| Compound | Space group | System | Functional | Frequency ω at which the normalized cumulative κL of 100 nm grains reaches 50% [1/cm] | Frequency ω at which the normalized cumulative κL of 100 nm grains reaches 90% [1/cm] |
|---|---|---|---|---|---|
| FeNiSe4 | P21/c, no. 14 | at 600 kelvin | r2SCAN | 98 | 165 |
| double perovskite WMnCa2O6 | - | at 300 kelvin | r2SCAN+U | 76 | 239 |
| RhFeBa3O6 | R-3c, no. 167 | at 600 kelvin | r2SCAN+U | 72 | 253 |
| GaBa2SbO | P21/m, no. 11 | at 600 kelvin | r2SCAN+rVV10 | 43 | 97 |
| TlSmS2 | R-3m | at 300 K | r2SCAN+rVV10 | 83 | 187 |
| L10 PdMn | P4/mmm, no. 123 | at 600 kelvin | r2SCAN | 112 | 181 |
| FeB2O4 | P-1, no. 2 | at 600 kelvin | r2SCAN+U | 184 | 694 |
| Cu2Al2Te3S | C2 | at 300 K | r2SCAN+rVV10 | 46 | 94 |
| In2TeSe2 | I41md, no. 109 | at 600 kelvin | r2SCAN+rVV10 | 22 | 106 |
| delta-TaON | - | at 600 kelvin | r2SCAN | 113 | 367 |
| Ca2Cu2HfS5 | C2/m | at 300 K | r2SCAN | 54 | 151 |
| VCrSr2O6 | Fm-3m, no. 225 | at 300 kelvin | r2SCAN+U | 161 | 335 |
| vacancy-ordered double perovskite Cs2TeCl6 | - | at 300 kelvin | r2SCAN+rVV10 | 33 | 234 |
| BiAlCdTe | R3m, no. 160 | at 600 kelvin | r2SCAN+rVV10 | 40 | 83 |
| ZnRu2O6 | P321 | at 600 K | r2SCAN | 79 | 239 |
| LaHBr2 | P63/mmc, no. 194 | at 600 kelvin | r2SCAN+rVV10 | 53 | 122 |
| PtSeS | P3m1, no. 156 | at 600 kelvin | r2SCAN+rVV10 | 82 | 130 |
| Y2BaO4 | Cmcm, no. 63 | at 300 kelvin | r2SCAN | 90 | 221 |
| CoZnON | P4/nmm, no. 129 | at 600 kelvin | r2SCAN | 116 | 333 |
| ZnSiAsP | I212121 | at 600 K | r2SCAN | 66 | 144 |
| Be4Te3Se | P-4m2, no. 115 | at 600 kelvin | r2SCAN | 91 | 140 |
| VMgO2 | Fd-3m, no. 227 | at 300 kelvin | r2SCAN+U | 154 | 348 |
| Ga2TeS2 | Cc, no. 9 | at 600 kelvin | r2SCAN+rVV10 | 40 | 74 |
| GdLa7O12 | I212121, no. 24 | at 300 kelvin | r2SCAN | 56 | 125 |
| ZnCdO2 | Pna21, no. 33 | at 300 kelvin | r2SCAN | 69 | 166 |
| CrCl3 | C2/m, no. 12 | at 300 kelvin | r2SCAN+U+rVV10 | 77 | 167 |
| fluoborite (Mg3BO3F3) | - | at 600 kelvin | r2SCAN | 145 | 330 |
| Tb2GeB2O8 | Pbcn | at 600 K | r2SCAN | 76 | 506 |
| La2WO6 | Pmn21 | at 300 K | r2SCAN | 41 | 172 |
| Cr4MnCoS8 | F-43m, no. 216 | at 600 kelvin | r2SCAN | 79 | 181 |
| SnInCo2O6 | R3, no. 146 | at 600 kelvin | r2SCAN+U | 84 | 171 |
| PaNa5S5 | C2/m, no. 12 | at 300 kelvin | r2SCAN | 60 | 175 |